DFT results

Nb-W compound Nb3W5 [Im-3m, #229], neutral interstitial carbon (C_i), supercell size: 32 atoms, chemical potential limit: W-rich by PET-MAD-S 1.6 (machine-learned potential) → E_form 0.15 eV
W-Ni-Al compound WNiAl2 [Fm-3m, #225] by PET-OMat-S (machine-learned potential) → arithmetic mean of the Voigt and Reuss shear moduli 40.30 GPa, polycrystalline Young's modulus (Hill) 111.7 GPa, elastic modulus C11 195.8 GPa, elastic modulus C12 148.4 GPa, elastic modulus C44 57.44 GPa, VRH Poisson's ratio 0.387
Ba5Ga2Al3Sn [P-6m2], neutral Ga-on-Sn antisite, 44-atom cell, from the pure elements by PET-MAD-S 1.6 (machine-learned potential) → E_form 1.40 eV
Al4PAs3 [I-42m, #121], neutral aluminum antisite on the phosphorus site (Al_P), 64-atom simulation cell by DFT-r2SCAN → mean outward displacement of first-shell atoms from the defect site 0.166 Å, maximum host-atom displacement 0.174 Å
Mo-Cu-Al compound Mo5CuAl2 [P-4m2, #115], neutral molybdenum-site vacancy (V_Mo) (next to 4 Al, 2 Cu and 8 Mo), 32-atom simulation cell by DFT-r2SCAN → mean outward displacement of first-shell atoms from the defect site -0.013 Å, maximum host-atom displacement 0.123 Å
Mg4La4ZnCd3In4 [P-43m] by DFT-r2SCAN → mixing energy relative to MgLaZnIn and MgLaCdIn in the F-43m structure -0.007 meV per atom
Ru-Cu compound RuCu5 [Pm, #6] by PET-OMat-S (machine-learned potential) → bulk modulus K 159 GPa
Au-Ag-In compound AuAg3In [R3m, #160], zinc atom occupying an indium lattice site (Zn_In), 1/7 substitution by MACE-MPA-0 (machine-learned potential) → substitution energy -0.30 eV
Ti6CSb2(1 0 1) slab [Fm-3m, #225], 14.3 Å thick layer by HISS → electron work function 4.16 eV
C15 NbCr2 [Fd-3m], V substituting for Cr, 1 in 16 by MS0 → density of states within about 0.4 eV of the Fermi energy 0.922 states/eV per atom
tantalum ruthenium selenide (Ta3RuSe8) [Cm, #8], antimony atom occupying a selenium lattice site (Sb_Se) (site 3 of 4), 1/16 substitution by HISS (remark: doubtful: the cells may differ in a second way, such as a distortion that only some of them made, so their differences needn't come from the stated change) → density of states within about 0.4 eV of the Fermi energy 0.238 states/eV per atom
Hf-Bi compound HfBi2 [P4/nmm, #129] by DFT-r2SCAN → a-axis lattice constant 4.310 Å, length of lattice vector c 8.738 Å, density ρ 12.21 g/cm³, average nearest-neighbour interatomic distance 3.085 Å, average nearest-neighbor distance around Bi (CN = 5) 3.125 Å
Pb4O2SBr2 [C2/m, #12], sheet, 1 layer thick by HLE16 → ionization potential (IP) 6.90 eV
cesium manganese bromide [P6_3/mmc, #194] by DFT-HSE06 (remark: not the ground state) → calculated band gap Eg 3.54 eV
CrIr5 [Amm2] by PET-OMat-S (machine-learned potential) → E_f -0.11 eV/atom
CuBiSF2 [Cmcm], (110) surface, 7.3 Å film by r2SCAN+SOC → ionization potential (IP) 5.80 eV
BaAsF [Cmcm] by DFT-r2SCAN → E_f -2.60 eV/atom
BaAlGeF(1 0 1) slab [P4/nmm, #129], 11.6 Å thick layer by r2SCAN+SOC (remark: doubtful: it includes the strain energy of another functional's geometry) → γ_surf 0.70 J m⁻²
hafnium tantalum molybdenum carbide (HfTa2MoC4) [I-4m2, #119], neutral molybdenum-site vacancy (V_Mo), 32-atom supercell, referenced to the pure elements by DFT-HSE06 (remark: doubtful: it includes the strain energy of another functional's geometry) → E_form 3.14 eV
Au-Ag-Bi compound Au3Ag2Bi3 [P6_3/mcm, #193] by DFT-r2SCAN → a-axis lattice constant 8.503 Å, length of lattice vector c 5.797 Å
Ir-Co compound IrCo5 [Cm, #8], (0 1 0) facet, 7.6 Å thick layer by DFT-r2SCAN → calculated band gap Eg 0.00 eV
TaPtSe5 [Cmcm], sheet, 1 layer by HSE06+D3(BJ) (remark: doubtful: it includes the strain energy of another functional's geometry) → E_f -0.44 eV/atom
NaMgIrH6 [F-43m] by DD-r2SCANH → calculated widest gap in the density of states around EF 5.499 eV, calculated gap between the highest occupied and lowest unoccupied levels 5.499 eV
NbWSi3C5 [P3m1, #156], tantalum atom occupying a niobium lattice site (Ta_Nb), 1/4 substitution by PET-OMat-S (machine-learned potential) → substitution energy -0.24 eV
Ti4RuFe3 [P4/mmm], (110) surface, 6.3 Å film by r2SCAN+rVV10 (remark: doubtful) → total magnetic moment per atom 0.31 μB per atom
magnesium scandium selenide (MgScSe2) [R3m, #160], phosphorus atom occupying a selenium lattice site (P_Se) (site 1 of 2), 1/14 substitution by BEEF-vdW → density of states within about 0.4 eV of the Fermi energy 0.523 states/eV per atom
W3GeSi5, (110) film, around 9 Å in thickness by DFT-HSE06 → calculated band gap Eg 0.00 eV
lead cadmium sulfide (Pb4CdS5) [I4/m, #87], (0 0 1) facet, 11.7 Å thick layer by r2SCAN+rVV10 → ionization potential (IP) 4.66 eV
Hf-Ta-Al compound HfTaAl4 [F-43m, #216], neutral aluminum antisite on the tantalum site (Al_Ta), 24-atom supercell, referenced to the pure elements by PET-OMat-S (machine-learned potential) → E_form 1.50 eV
Ta4GeSi [P4/mcc] by BEEF-vdW → density of states within about 0.4 eV of the Fermi energy 0.592 states/eV per atom
Al2InGa3As2Sb4 [C2, #5] by DFT-PBEsol (remark: doubtful: the cell and its end members may not have kept one structure) → mixing energy relative to In3Ga3As2Sb4 and Al3Ga3As2Sb4 in the C222 structure 7.179 meV per atom
calcium manganese iron germanide (CaMnFeGe2) [I-4m2, #119], neutral interstitial hydrogen (H_i), 25-atom simulation cell by DFT-r2SCAN → maximum host-atom displacement 0.233 Å